Simulation summary

When CaCs2Mn2Te4 [C2/m, No. 12] (+2.4% (010) biaxial strain, out-of-plane dimension fixed) is calculated with HSE06, the net moment is 0.00 μB per atom.
We ran HSE06 on IrCu [I41/amd] and found that its elastic Debye temperature is 328.2 K.
We ran LDA on InSbSe2 [C2/m, No. 12] and found that its volume is 29.3 Å³ per atom.
We ran PBEsol on C8CrTa4WZr2 [P-1, No. 2] ((001)-plane biaxial strain: +1.5%) and found that its volume is 11.2 Å³ per atom.
We ran r²SCAN on AuBr2I3K2 [P-1, No. 2] and found that its lattice constant a is 6.698 Å, its lattice constant b is 7.174 Å, its lattice constant c is 7.665 Å, its density is 4.368 g/cm³ and its mean distance to the nearest neighbour is 2.895 Å.
When In2Ga2Te3S3 [Cm] is calculated with PBE0, the theoretical band gap is 1.60 eV.
We ran SOGGA11 on TaTiVSnS8 [P2/m] and found that its net moment is 0.14 μB per atom.
When Ag12AuCu [Cmmm, No. 65] (+1% [100] uniaxial strain) is calculated with PBEsol, the volume is 16.3 Å³ per atom.
When CuNa2NiO4 [P2/m, No. 10] is calculated with BEEF-vdW, the theoretical band gap is 0.00 eV.
When IrRu5TaTi [Pmm2, No. 25] is calculated with PBEsol, the elastic Debye temperature is 436.0 K.
We ran revTPSS on CO2 (carbon dioxide) [P42/mnm, No. 136] (at 1 gigapascals) (remark: doubtful) and found that its hole mass (harmonic mean over directions) is 3.043 m_e.
When PdY [Pnma, No. 62] is calculated with PBEsol, the density is 7.536 g/cm³, the mean distance to the nearest neighbour is 2.870 Å, the lattice constant b is 4.566 Å, the lattice constant c is 5.497 Å and the mean distance from the Y site to its 7 nearest neighbours is 2.951 Å.